According to PBEsol+DMFT, the (11-20) face of LaCo2 (space group P6/mmm) (thickness t = 5.8 Å) has a maximum long-time d-shell magnetic moment in the paramagnetic phase of 1.008 μ_B, a largest instantaneous d-electron local moment of 1.637 μ_B and a QP mass enhancement of 2.670. At the PBEsol+DMFT level, LiMn3Pt4Sn4 (space group P-43m) shows a maximum long-time d-shell magnetic moment in the paramagnetic phase of 3.858 μ_B and a largest instantaneous d-electron local moment of 3.966 μ_B. According to PBEsol+DMFT, a neutral potassium interstitial in KCrS2 (space group R3m) (28-atom supercell) has a maximum long-time d-shell magnetic moment in the paramagnetic phase of 3.419 μ_B and a largest instantaneous d-electron local moment of 3.590 μ_B. According to PBEsol+DMFT, Fe2Bi3SbF16 (space group Cm) has a maximum long-time d-shell magnetic moment in the paramagnetic phase of 3.923 μ_B and a largest instantaneous d-electron local moment of 3.933 μ_B. At the PBEsol+DMFT level, a substitutional niobium impurity at the chromium site in MgCoCrS4 (space group Imma) (on 1 of 4 sublattice sites) shows a maximum long-time d-shell magnetic moment in the paramagnetic phase of 3.113 μ_B and a largest instantaneous d-electron local moment of 3.321 μ_B. According to PBEsol+DMFT, the (10-10) face of Mg6MnGa2 (space group P-62m) (thickness t = 20.8 Å) (remark: not the ground state) has a maximum long-time d-shell magnetic moment in the paramagnetic phase of 3.519 μ_B and a largest instantaneous d-electron local moment of 3.622 μ_B. At the PBEsol+DMFT level, a substitutional lead impurity at the titanium site (site 1 of 4) in Ti4VC2N3 (space group R3m) (on 1 of 16 sublattice sites) shows a maximum long-time d-shell magnetic moment in the paramagnetic phase of 0.431 μ_B and a largest instantaneous d-electron local moment of 1.845 μ_B. According to PBEsol+DMFT, the (100) face of ScRhPtSn (space group I-4m2) (thickness t = 4.2 Å) has a maximum long-time d-shell magnetic moment in the paramagnetic phase of 0.032 μ_B, a largest instantaneous d-electron local moment of 1.155 μ_B and a QP mass enhancement of 1.030. At the PBEsol+DMFT level, Co substituting for Ta in Zn3Ta2O8 (space group C2/c) (1 in 4) shows a maximum long-time d-shell magnetic moment in the paramagnetic phase of 1.892 μ_B and a largest instantaneous d-electron local moment of 2.275 μ_B. At the PBEsol+DMFT level, a substitutional palladium impurity at the cobalt site (8-fold site) in Ru3Co3Ni2Al4 (space group P2/m) (doped with 16.7% palladium) shows a maximum long-time d-shell magnetic moment in the paramagnetic phase of 0.525 μ_B and a largest instantaneous d-electron local moment of 1.482 μ_B. At the PBEsol+DMFT level, a substitutional palladium impurity at the aluminum site in YAlO3 (space group Pnma) (doped with 25% palladium) shows a maximum long-time d-shell magnetic moment in the paramagnetic phase of 0.738 μ_B and a largest instantaneous d-electron local moment of 1.178 μ_B. At the PBEsol+DMFT level, a neutral zirconium vacancy defect (site 1 of 4) in Zr7CrN8 (space group R-3m) (48-atom supercell) shows a maximum long-time d-shell magnetic moment in the paramagnetic phase of 2.459 μ_B and a largest instantaneous d-electron local moment of 2.786 μ_B.